DFT results

Compound & Space group & Functional & Remark & Result \\
\hline
Mg$_{3}$Zr$_{2}$Ga$_{3}$ & Pmmm & r2SCAN & - & mean net atomic charge of Mg from Bader analysis 1.22 e; mean net atomic charge of Zr from Bader analysis 0.63 e; mean net atomic charge of Ga from Bader analysis -1.64 e \\
Li$_{2}$B$_{2}$S$_{7}$ & C2/c & r2SCAN & - & E$_{form}$ -0.62 eV atom⁻¹ \\
Cu$_{2}$TiSn & Pmmn & r2SCAN & - & magnitude of the Ti quadrupole coupling constant 6.56 MHz; highest ν$_{NQR}$(Ti) 1.40 MHz; V$_{zz}$ at the Sn nucleus 11.6 ×10²¹ V/m²; η of the EFG at Sn 0.69 \\
Gd$_{2}$HfO$_{5}$ & C2/c & r2SCAN & - & electron effective mass m$_{e}$* along the b direction 1.7 m_0; effective electron mass along c* 2.2 m_0; electron m* (∥ a) 2.4 m_0 \\
Na$_{3}$BaSr$_{2}$Sb$_{2}$As & Amm2 & r2SCAN+rVV10 & - & magnitude of the Sr quadrupole coupling constant 29.2 MHz; highest ν$_{NQR}$(Sr) 4.86 MHz; V$_{zz}$ at the Sb nucleus -3.33 ×10²¹ V/m²; η of the EFG at Sb 0.93; magnitude of the Sb quadrupole coupling constant 43.7 MHz; highest ν$_{NQR}$(Sb) 11.7 MHz \\
AgMnNpS4 & Imma & r2SCAN & - & occupied Np 5f band centre relative to E$_{F}$ -1.22 eV; S 3p electron count per atom (filled states) 4.6; occupied S 3p band centre relative to E$_{F}$ -3.20 eV \\
SrLaAgZn & P4mm & r2SCAN & - & V$_{zz}$ at the Sr nucleus -1.71 ×10²¹ V/m²; η of the EFG at Sr 0.00; magnitude of the Sr quadrupole coupling constant 12.6 MHz; highest ν$_{NQR}$(Sr) 2.10 MHz; V$_{zz}$ at the La nucleus 1.47 ×10²¹ V/m²; η of the EFG at La 0.00 \\
Cs$_{3}$Ag$_{2}$LaF$_{9}$ & P$\bar{3}$m1 & r2SCAN & - & DOS at the Fermi level 0.21 per eV per atom \\
Sr$_{2}$FeVO$_{6}$ & P4/mmm & r2SCAN+U & metallic, and in good metals electrons carry most of the heat & B/G ratio 1.63; longitudinal speed of sound 7.49 km/s; transverse elastic wave velocity v$_{t}$ 4.35 km/s; average sound speed v$_{avg}$ 4.83 km/s; Debye temperature 634 K; minimum lattice contribution to the thermal conductivity 1.8 W/m·K \\
K2Ca3Si3O10 & P-1 & r2SCAN & - & K$_{0}$ 61 GPa \\
C12H14Cl2N6O4 & P-1 & r2SCAN+rVV10 & - & cell volume per atom 10.0 A^3/atom \\
PuBr$_{5}$Cl & Cm & r2SCAN+rVV10 & - & plutonium 6d density of states at the Fermi energy per eV per plutonium atom 0.015; plutonium 5f density of states at the Fermi energy per eV per plutonium atom 0.24; bromine 4p density of states at the Fermi energy per eV per bromine atom 0.23; chlorine 3p density of states at the Fermi energy per eV per chlorine atom 0.071 \\